Within HSE06 on r2SCAN geometries, an O atom (bonded to 1 In and 3 Zn; 2.96 Å from the defect) at an O vacancy holding one H (charge -1; as H on metal; the missing O was bonded to 2 In and 2 Zn; nearest metals Zn at 2.0 Å, In at 2.3 Å, In at 2.4 Å, Ga at 2.5 Å and Zn at 2.6 Å) in amorphous In-Ga-Zn-O (In:Ga:Zn = 3:1:1) (remark: such values missed their lab check; a learned potential made the glass; it may ionize in a larger cell; metals trap two of the electrons, and in HSE06 such forms are almost never as stable as charge +1) is found to have a ¹⁷O C_Q of 2.74 MHz.

An O atom (bonded to 3 In; 3.11 Å from the defect) at an O vacancy holding two H (charge 0; as two H on metals; the missing O was bonded to 4 In and 1 Zn; nearest metals Zn at 1.7 Å, In at 2.4 Å, In at 2.6 Å, In at 2.7 Å and In at 2.7 Å) in amorphous In-Zn-O with In:Zn = 5:1 was studied in HSE06 on r2SCAN geometries (remark: such values missed their lab check; a learned potential made the glass), where its ¹⁷O C_Q equals 6.14 MHz.

An O atom (bonded to 3 Ga; 3.24 Å from the defect) at an O vacancy holding one H (charge -1; as H on metal; the missing O was bonded to 3 Ga; nearest metals Ga at 1.7 Å, Ga at 1.9 Å, Ga at 2.2 Å, Ga at 2.7 Å and Ga at 3.2 Å) in amorphous Ga2O3 was studied in LAK on r2SCAN geometries (remark: such values missed their lab check; a learned potential made the glass; metals trap two of the electrons, and in HSE06 such forms are almost never as stable as charge +1), where its ¹⁷O C_Q equals 4.60 MHz.

An O atom (bonded to 1 Ga and 2 Zn; 3.78 Å from the defect) at interstitial H (charge -1; as H on metal; nearest metals Zn at 1.7 Å, Zn at 1.9 Å, Zn at 2.1 Å, Ga at 2.7 Å and Zn at 2.7 Å) in underdense amorphous InGaZnO4 of density 5.53 g/cm³ was studied in HSE06 on r2SCAN geometries (remark: such values missed their lab check; a learned potential made the glass; usually not the lowest form at this charge; the sign means little, as η is near 1), where its ¹⁷O C_Q equals -4.36 MHz.

Within LAK on r2SCAN geometries, an O atom (bonded to 1 In, 1 Ga and 2 Zn; 2.87 Å from the defect) at interstitial H (charge +1; as a hydroxyl; nearest metals Zn at 2.4 Å, Zn at 2.5 Å, In at 2.6 Å, Zn at 2.7 Å and Zn at 3.0 Å) in amorphous In-Ga-Zn-O (In:Ga:Zn = 1:3:2) (remark: such values missed their lab check; a learned potential made the glass) is found to have a ¹⁷O C_Q of 2.40 MHz.

Within LAK on r2SCAN geometries, an O atom (bonded to 2 In and 1 Ga; 3.90 Å from the defect) at interstitial H (charge -1; as a hydroxyl; nearest metals Ga at 2.4 Å, Ga at 2.5 Å, In at 2.7 Å, In at 2.7 Å and Ga at 2.7 Å) in amorphous In-Ga-O with In:Ga = 1:1 (remark: such values missed their lab check; a learned potential made the glass; metals trap two of the electrons, and in HSE06 such forms are almost never as stable as charge +1; includes a lasting rearrangement of the glass) is found to have a ¹⁷O C_Q of 5.33 MHz.

An O atom (neighbours In at 2.07 Å (which has 5 O), In at 2.19 Å (5 O), In at 2.29 Å (5 O), In at 2.43 Å (6 O); 3.05 Å from the defect) at an O vacancy holding one H (charge -1; as H on metal; the missing O was bonded to 4 In; nearest metals In at 1.7 Å, In at 1.9 Å, In at 2.2 Å, In at 3.1 Å and In at 3.7 Å) in amorphous In-Ga-Zn-O (In:Ga:Zn = 10:1:1) was studied in DFT (r2SCAN) (remark: such values missed their lab check; a learned potential made the glass; it may ionize in a larger cell; metals trap two of the electrons, and in HSE06 such forms are almost never as stable as charge +1), where its ¹⁷O C_Q equals 2.79 MHz and its ηQ equals 0.64.

An O atom (bonded to 1 In, 1 Ga and 2 Zn; 3.65 Å from the defect) at interstitial H (charge +1; as a hydroxyl; nearest metals Zn at 2.5 Å, Zn at 2.5 Å, Zn at 2.5 Å, In at 2.6 Å and Zn at 3.1 Å) in amorphous In-Ga-Zn oxide (In:Ga:Zn = 1:3:6) was studied in HSE06 on r2SCAN geometries (remark: such values missed their lab check; a learned potential made the glass; the sign means little, as η is near 1), where its ¹⁷O C_Q equals -2.03 MHz.

Within LAK on r2SCAN geometries, an O atom (bonded to 2 In and 2 Zn; 3.98 Å from the defect) at interstitial H (charge -1; as H on metal; nearest metals In at 1.8 Å, In at 2.0 Å, In at 2.9 Å, In at 2.9 Å and In at 3.0 Å) in amorphous In-Zn-O with In:Zn = 1:1 (remark: such values missed their lab check; a learned potential made the glass; usually not the lowest form at this charge) is found to have a ¹⁷O C_Q of 1.95 MHz.

An O atom (bonded to 2 In and 1 Ga at 1.83 to 2.21 Å) in amorphous In-Ga-Zn-O (In:Ga:Zn = 4:1:1) (pristine, quenched model 1) was studied in LAK on r2SCAN geometries (remark: such values missed their lab check; a learned potential made the glass), where its ¹⁷O C_Q equals 4.62 MHz.

Within LAK on r2SCAN geometries, an O atom (bonded to 3 In and 1 Zn; 3.35 Å from the defect) at an O vacancy holding one H (charge +1; as H on metal; the missing O was bonded to 2 In and 1 Ga; nearest metals In at 2.1 Å, In at 2.1 Å, Ga at 2.8 Å, Zn at 3.7 Å and Ga at 3.9 Å) in amorphous In-Ga-Zn-O (In:Ga:Zn = 2:1:1) (remark: such values missed their lab check; a learned potential made the glass; includes a lasting rearrangement of the glass; the sign means little, as η is near 1) is found to have a ¹⁷O C_Q of -1.39 MHz.

Within HSE06 on r2SCAN geometries, an O atom (bonded to 1 Ga and 3 Zn; 2.75 Å from the defect) at an O vacancy holding one H (charge +1; as H on metal; the missing O was bonded to 1 In, 1 Ga and 1 Zn; nearest metals Ga at 1.8 Å, In at 2.0 Å, Zn at 2.8 Å, In at 3.4 Å and Zn at 3.7 Å) in amorphous In-Ga-Zn-O (In:Ga:Zn = 5:1:6) (remark: such values missed their lab check; a learned potential made the glass) is found to have a ¹⁷O C_Q of 4.30 MHz.